We ran r²SCAN+rVV10 on tetragonal Co8Si (space group I4/mmm) and found that its density of states within about 0.2 eV of the Fermi level is 0.675 states/eV per atom, its spin polarisation near the Fermi level is -59.32 % and its largest spin moment on one atom is 1.837 μB. We ran TM on a (0001) slab of hexagonal Au2Sb (space group P63/mmc) (17.1 Å slab) and found that its density of states within about 0.2 eV of the Fermi level is 0.404 states/eV per atom. When a (001) slab of monoclinic Rh5NiIn6 (space group P2/m) (6.8 Å slab) is calculated with HSEsol, the density of states within about 0.2 eV of the Fermi level is 0.325 states/eV per atom. We ran DFT-r2SCAN on a (001) slab of orthorhombic Ti3Ni (space group Cmcm) (8.2 Å slab) and found that its density of states within about 0.2 eV of the Fermi level is 1.361 states/eV per atom. When the (10-10) surface of LaScNi2Ga2 (space group P-3m1) (14.7 Å film) is calculated with HSE12s (remark: doubtful: the cells may differ in a second way, such as a distortion that only some of them made, so their differences needn't come from the stated change), the density of states within about 0.2 eV of the Fermi level is 0.579 states/eV per atom. When a (100)-cut slab of Ti2NbC (thickness ≈ 10 Å, indices referred to the ordered cell, Hf substituted for the outermost Ti) is calculated with DFT-HSE06, the density of states within about 0.2 eV of the Fermi level is 0.663 states/eV per atom. Experimentally, MnNi3 (Cu3Au type, ordered, Pm-3m) has an ordered moment of 3.18 μB (for Mn, 298 K, neutron diffraction). When hexagonal MnNi3 (space group P63/mmc) is calculated with PBEsol+SOC, the density of states within about 0.2 eV of the Fermi level is 1.278 states/eV per atom, the largest spin moment on one atom is 3.185 μB and the largest orbital moment on one atom, in size is 0.031 μB. When the (010) surface of Ba2AgCu (space group P21/m) (6.9 Å film) is calculated with DFT (LDA), the density of states within about 0.2 eV of the Fermi level is 0.604 states/eV per atom. When a (010) slab of orthorhombic Zr2CoSi (space group Pmc21) (5.3 Å slab) is calculated with DFT-HSE06, the density of states within about 0.2 eV of the Fermi level is 0.646 states/eV per atom. When the (110) surface of RuCo4Al5 (space group P4/mmm) (8.1 Å film) is calculated with r²SCAN+rVV10, the density of states within about 0.2 eV of the Fermi level is 0.699 states/eV per atom. We ran DFT-HSE06 on a (101)-cut slab of Hf3Si2 (approximately 8 Å thick, with Ti on the outermost Hf sites) and found that its density of states within about 0.2 eV of the Fermi level is 0.540 states/eV per atom. We ran OFR2 on monoclinic TaV5C4 (space group C2/m) and found that its density of states within about 0.2 eV of the Fermi level is 0.578 states/eV per atom. We ran DFT-r2SCAN on a (10-10) slab of rhombohedral LaRu2NiGa4 (space group R-3m) (6.0 Å slab) and found that its density of states within about 0.2 eV of the Fermi level is 0.610 states/eV per atom. When a (10-10) slab of hexagonal MgYZn (space group P-62m) (12.9 Å slab) is calculated with vdW-DF-cx, the density of states within about 0.2 eV of the Fermi level is 0.956 states/eV per atom. When a (100) slab of tetragonal HoMn2Si2 (space group I4/mmm) (3.8 Å slab) is calculated with DFT-PBEsol, the density of states within about 0.2 eV of the Fermi level is 1.461 states/eV per atom, the spin polarisation near the Fermi level is -56.91 % and the largest spin moment on one atom is 3.545 μB. When a (101) slab of tetragonal U2O2Te (space group I4/mmm) (3.7 Å slab) is calculated with vdW-DF2 (remark: doubtful), the density of states within about 0.2 eV of the Fermi level is 0.959 states/eV per atom and the spin polarisation near the Fermi level is 86.36 %.